r2SCAN gives SnPdAgSe4 (space group No. 74) an electrons per atom (filled shells, Sn 5p) of 2.0, an electrons per atom (filled shells, Se 4p) of 4.5 and a band centre from the Fermi level (filled shells, Se 4p) of -3.45 eV.
r2SCAN gives WMn$_{8}$Ru$_{3}$ (space group P3m1) a field gradient Vzz (W) of -8.78 ×10²¹ V/m² and a field gradient's asymmetry (W) of 0.28.
r2SCAN+rVV10 gives GeIrS$_{3}$ (space group P2$_{1}$/m) a plasma frequency of 1.85 eV, a rms Fermi velocity of 3.13 ×10⁵ m/s, a resistivity times mean free path of 47.5 ×10⁻¹⁶ Ω m², a lowest plasma frequency of 1.50 eV, a highest plasma frequency of 2.24 eV and a resistivity times mean free path along best axis of 33.7 ×10⁻¹⁶ Ω m².
r2SCAN+rVV10 gives SrAg$_{2}$SiSe$_{4}$ (space group I222) an elastic constant (C11) of 102 GPa, an elastic constant (C12) of 47.1 GPa, an elastic constant (C13) of 37.2 GPa, an elastic constant (C22) of 55.6 GPa, an elastic constant (C23) of 32.2 GPa and an elastic constant (C33) of 55.0 GPa.
r2SCAN+rVV10 gives CsTl5Bi2 (space group Immm) a colour CIELAB (L*) of 78, a colour CIELAB (a*) of 1, a colour CIELAB (b*) of -6 and a colour CIELAB (C*) of 6.
r2SCAN gives Sr$_{2}$LaAg$_{6}$ (space group P6/mmm) a states at the Fermi level of 0.49 per eV per atom.
r2SCAN gives WRu$_{3}$ (space group Pmmn) a permittivity at 633 nm (ε1) of 0.21 and a permittivity at 633 nm (ε2) of 36.
r2SCAN gives MnFe$_{2}$Ru (space group F-43m) a magnetic moment of 0.00 μB/atom.
r2SCAN+U gives MgTi$_{3}$V$_{5}$O$_{16}$ (space group P1) an elastic constant (C11) of 288 GPa, an elastic constant (C12) of 104 GPa, an elastic constant (C13) of 62.1 GPa, an elastic constant (C22) of 294 GPa, an elastic constant (C23) of 81.7 GPa and an elastic constant (C33) of 159 GPa.
r2SCAN+rVV10 gives La$_{3}$SbS$_{2}$ (space group Immm) a colour CIELAB (L*) of 56, a colour CIELAB (a*) of -4, a colour CIELAB (b*) of -4 and a colour CIELAB (C*) of 6.
r2SCAN predicts that SrEu$_{2}$Ti$_{2}$O$_{7}$ (space group I4/mmm) has a field gradient Vzz (Sr) of 1.62 ×10²¹ V/m², a field gradient's asymmetry (Sr) of 0.00, a quadrupole coupling size (Sr) of 11.9 MHz, a highest NQR line (Sr) of 1.99 MHz, a field gradient Vzz (Eu) of -14.8 ×10²¹ V/m² and a field gradient's asymmetry (Eu) of 0.02.
r2SCAN gives Rh2ZrSb (space group P63/mmc) a wavelength (dip in reflectance) of 600 nm and a reflectance (dip in reflectance) of 38 %.
HSE06 predicts that PuTaO$_{4}$ (space group P2/c) has a computed band gap of 3.11 eV.
r2SCAN predicts that SrNi$_{4}$In$_{2}$ (space group I4/mcm) has a magnetic moment of 0.00 μB/atom.
r2SCAN+rVV10 gives C$_{2}$H$_{5}$FeN$_{2}$O$_{2}$S (space group P2$_{1}$/c) a distance to the next valence band of its spin of 0.00 eV.
r2SCAN gives Sc$_{2}$Cu$_{2}$Sb (space group P4/mbm) a resistivity times mean free path along worst axis of 46.6 ×10⁻¹⁶ Ω m².
r2SCAN gives ScMgZr (space group P4/nmm) a permittivity at 633 nm (ε1) of -3.7 and a permittivity at 633 nm (ε2) of 22.
r2SCAN+rVV10 gives CaHgCl$_{2}$ (space group R-3m) a quadrupole coupling size (Cl) of 2.38 MHz and a highest NQR line (Cl) of 1.19 MHz.
r2SCAN gives USc$_{2}$NbC$_{4}$ (space group P2/m) a band centre from the Fermi level (filled shells, C 2p) of -2.63 eV.
r2SCAN+U gives Sr$_{5}$Cr$_{3}$O$_{12}$Cl (space group P6$_{3}$) a magnetisation of 0.11 T.
r2SCAN predicts that Sc$_{5}$Cu$_{2}$Ga$_{5}$ (space group C2/m) has an interband ε2 (3 eV) of 11 and an interband ε2 (5 eV) of 11.
r2SCAN predicts that Ti5Al2Sb (space group I4/mcm) has an electrons per atom (filled shells, Sb 5p) of 3.7 and a band centre from the Fermi level (filled shells, Sb 5p) of -3.81 eV.
r2SCAN predicts that YScNiIr (space group F-43m) has a states at the Fermi level of 0.52 per eV per atom.
r2SCAN gives Ir$_{3}$In$_{2}$S$_{2}$ (space group R-3m) a nearest neighbours (Ir–S) of 2.31 Å and a nearest neighbours (Ir–In) of 2.80 Å.
r2SCAN predicts that HfTi$_{2}$Ta (space group P4/mmm) has a width of hyperbolic range of 0.00 eV and a mean interband ε2 from 800 to 2500 nm of 44.
r2SCAN gives Rh$_{2}$TeO$_{6}$ (space group P4$_{2}$/mnm) a field gradient Vzz (Rh) of 5.73 ×10²¹ V/m², a field gradient's asymmetry (Rh) of 0.56, a field gradient Vzz (Te) of 5.11 ×10²¹ V/m² and a field gradient's asymmetry (Te) of 0.32.
r2SCAN gives Ca$_{3}$LaAl$_{8}$ (space group R3m) a nearest neighbours (Al–Al) of 2.82 Å, a nearest neighbours (Ca–Al) of 3.30 Å and a nearest neighbours (La–Al) of 3.33 Å.
r2SCAN predicts that KBaRu2O8 (space group C2/m) has a magnetic moment of 0.25 μB/atom.
r2SCAN+rVV10 gives La$_{2}$GeTe (space group R-3m) a quadrupole coupling size (Ge) of 5.52 MHz, a highest NQR line (Ge) of 0.919 MHz, a field gradient Vzz (Te) of -1.24 ×10²¹ V/m² and a field gradient's asymmetry (Te) of 0.00.
r2SCAN gives Ti$_{6}$ZnBi (space group Pm-3) a formation energy of -0.12 eV/atom.
r2SCAN gives Ru$_{4}$Rh$_{2}$Pt$_{3}$ (space group C2/m) an absorption of a small sphere in water (400 to 700 nm) of 6.1 μm²/μm³ and an absorption of a small sphere in water (700 to 1350 nm) of 1.5 μm²/μm³.
r2SCAN+rVV10 predicts that In$_{4}$SiS$_{4}$ (space group Cc) has an elastic constant (C46) of 4.2 GPa.